Calculated properties

PBEsol predicts that orthorhombic ordered Sn0.5Si0.5O2(0 1 0) surface in Cmmm, orthorhombic (6.4-Å-thick slab) has a conduction band minimum below the vacuum level of 5.9 eV.
PBEsol predicts that epsilon-iron monosilicide(0 0 1) surface in P213, cubic (4.5-Å-thick slab) (remark: doubtful) has a conduction band minimum below the vacuum level of 4.7 eV.
HSEsol gives an Al-for-Cr substitution in a sheet of GeCrTe3 (16.7% Al substitution) a conduction band minimum below the vacuum level of 4.2 eV.
Experimentally, ZnTe (cubic, F-43m) has an electron affinity of 3.5 eV. HSE06@PBE gives wurtzite zinc telluride(11-20) surface (8.6-Å-thick slab) a conduction band minimum below the vacuum level of 2.9 eV.
PBE gives rhombohedral CaMgO2(10-10) surface in R-3m, rhombohedral (5.5-Å-thick slab) a conduction band minimum below the vacuum level of 1.7 eV.
WC predicts that a sheet of BN has a conduction band minimum below the vacuum level of 1.2 eV.
r2SCAN+D3(BJ) predicts that CsCl-type caesium bromide(1 1 0) surface (15.0-Å-thick slab) has a conduction band minimum below the vacuum level of 0.7 eV.
LDA predicts that the (100) surface of Li2AgAlN2 in Pmn21 (4.8 Å film) (remark: doubtful: the cells may differ in a second way, such as a distortion that only some of them made, so their differences needn't come from the stated change) has a conduction band minimum below the vacuum level of 3.0 eV.
rev-vdW-DF2 predicts that a (001) thin film of tin(II) selenide (SnSe) (~12 Å thick) has a conduction band minimum below the vacuum level of 3.9 eV.
PBEsol predicts that tetragonal ordered Na2S0.5Se0.5(1 0 1) surface in P4/mmm, tetragonal (7.7-Å-thick slab) has a conduction band minimum below the vacuum level of 1.8 eV.
PBEsol+D3 gives the (11-20) surface of In3AlP4 in P3m1 (4.1 Å film) a conduction band minimum below the vacuum level of 3.5 eV.
PBE+D3 predicts that 2H-aluminum monophosphide(10-10) surface (16.7-Å-thick slab) has a conduction band minimum below the vacuum level of 3.8 eV.
PBE predicts that orthorhombic AgLi2Sb(1 0 0) surface in Cmcm, orthorhombic (4.0-Å-thick slab) has a conduction band minimum below the vacuum level of 2.8 eV.
LDA gives a sheet of SnPtS4 in C2/m (2 layers) a conduction band minimum below the vacuum level of 5.3 eV.
HSE06 gives monoclinic Sb2SeTe2(0 1 0) surface in C2/m, monoclinic (8.4-Å-thick slab) a conduction band minimum below the vacuum level of 4.2 eV.
PBE predicts that the (110) surface of chalcopyrite AgGaS2 in I-42d (4.1 Å film) has a conduction band minimum below the vacuum level of 3.9 eV.